P2S3 (P2_1/c, no. 14) / hybrid DFT (HSE06) / calculated least direct gap 3.20 eV